Simulation summary

formula & symmetry & method & calculated band gap [eV] \\
\hline
Na3NbO4 & I-43m & hybrid DFT (HSE06) & 5.75 \\